Formula  System  Theory  Remark  Result
NiCp(NO) adsorbed on Si-terminated NiSi2(111) precovered with 7.8 H per nm²  cell cross-section 1.15 nm^2  rev-vdW-DF2  this method missed its lab check on clean surfaces; the layer rearranges into a higher form than its reference, and a lower one may exist  adsorption energy ΔE_ads (exothermic negative) -0.54 eV; E_ads − E_ads(clean surface), positive if weaker 1.00 eV
Zr_Hf at the (-111) twin boundary in monoclinic HfO2  substituting on the most open Hf site, charge 0, one solute atom per 1.32 nm²  r2SCAN  not checked against measurements  energy of the segregated solute minus that of the solute on a substitutional site in bulk HfO2 -0.05 eV
a-In–Ga–Zn–O with cation ratio In:Ga:Zn = 1:2:1  Ga atom (bonded to 4 O; 3.74 Å from the defect) at an O vacancy (charge +2; the missing O was bonded to 2 Ga and 1 Zn; nearest metals Ga at 2.5 Å, Zn at 2.7 Å, Ga at 2.7 Å, Ga at 2.9 Å and Ga at 3.1 Å)  r2SCAN  not checked against measurements; a learned potential made the glass; without the cell's charged background, about 0.2 eV higher per unit of positive charge; with the core hole its sign may differ  ΔEB(Ga 1s, initial state) with respect to the pristine-film Ga average 0.40 eV; initial-state Ga 1s core-level binding energy shift relative to the same atom in the defect-free structure 0.09 eV
gas-phase reaction between MoO2Br2 and GeH3 yielding MoO2Br and GeH3Br by abstraction  -  CCSD(T)//ωB97X-D3(BJ)  the same calculation in ωB97M-V missed its lab check on transition metals' reaction enthalpies  enthalpy of reaction at 298 K 0.7 kJ/mol
NH2/NH-terminated β-Si3N4(0001) with 6.0 NH2 nm⁻² and 6.0 NH nm⁻²  N atom (in C6H18N3Zr; bonded to 2 H and Zr; accepting an H bond from N) of the adsorbed product of the step N-Zr(NEtMe)3* + NH3 → N-Zr(NH2)(NEtMe)2* + HNEtMe (earlier: Zr(NEtMe)4 binds at N-H and loses NEtMe as HNEtMe), θ = 0.67 nm⁻²  PBEsol ΔSCF on r2SCAN+rVV10 geometries  its lab check passed, but had no case like this; the product may have lower forms  N 1s BE (vs. E_vac of the adsorbate-free surface, one-point calibration to experiment) 401.18 eV; N 1s BE shift from the substrate signal 0.63 eV
gas-phase reaction PtF6 + HBr → PtBrF5 + HF  -  ωB97X-D3(BJ)  -  S(TS) − S(reactants) at 298 K and 1 bar, triplet path, step 2 of 2, reactants at infinite separation -94.3 J/(mol K); change in zero-point energy from the separated reactants to the transition state of step 2 in the 2-step triplet path 8.1 kJ/mol
aniline adsorbed on bare Au(111)  coverage 0.86 per nm², intact  r2SCAN+rVV10  the real surface's reconstruction is left out  deformation energy of the surface 0.02 eV; adsorbate contribution to the deformation energy 0.01 eV; E_int between the deformed adsorbate and surface -1.20 eV; adsorption energy contribution from nonlocal vdW correlation -0.61 eV
intermediate in the aqueous oxidation of the Ge-Ge bond of GeH(GeH3)(OH)-GeH3 (a cluster model of germanium) by peracetic acid with HF  3 further explicit waters, etchant at 1 mol/L, its parts already together, multistep oxidation; at this point: adduct  B3LYP-D4/C-PCM  -  Ge–Ge distance to the leaving group 2.441 Å
hydroxylated anatase TiO2(001) slab with 4.7 terminally bound OH per nm² of surface  F atom (bonded to Ti of the surface; one of 2 alike) of reacted NF3 (split into NO (with O from the slab, with no bond to the surface) and 3 × F (on Ti)), θ = 0.78 nm⁻²  HSE06 ΔSCF on r2SCAN+rVV10 geometries  not checked against measurements; the real surface's full reconstruction is left out; other products may be lower  ΔBE(F 1s) vs. F bonded to N in NF3(g) -4.82 eV
K on Ta's site in amorphous Ta50N32O18  mean over sites  PBEsol on r2SCAN geometries  not checked against measurements; a learned potential made the glass; only 1 site gave a value; sites were chosen for an easy hop of the host's atom  migration barrier into a neighboring Ta vacancy 0.07 eV
amorphous InZnO_x (In/Zn = 2/1)  Zn atom (bonded to 4 O; 3.67 Å from the defect) at an O vacancy holding one H (charge +1; as H on metal; the missing O was bonded to 1 In and 2 Zn; nearest metals Zn at 1.9 Å, In at 1.9 Å, Zn at 2.4 Å, In at 3.4 Å and In at 3.5 Å)  LAK on r2SCAN geometries  such values missed their lab check; a learned potential made the glass  ⁶⁷Zn C_Q 17.8 MHz
gaseous Sn(iPr)  name: isopropyltin  G0W0@ωB97X-D3(BJ)//ωB97X-D3(BJ)  not checked against measurements  IE of occupied level 7, numbered from the top with degenerate levels merged 13.3 eV; IE of occupied level 8, numbered from the top with degenerate levels merged 13.7 eV; IE of occupied level 9, numbered from the top with degenerate levels merged 14.1 eV; IE of occupied level 10, numbered from the top with degenerate levels merged 15.3 eV; IE of occupied level 11, numbered from the top with degenerate levels merged 15.6 eV; IE of occupied level 12, numbered from the top with degenerate levels merged 15.7 eV